## trigonal FeZrI (P-3m1)
r2SCAN+rVV10 results
ρ: 6.37 g/cc
energy relative to competing phases: 127 meV atom⁻¹
cohesive energy: 4.62 eV/atom
DOS at the Fermi level: 0.14 per eV per atom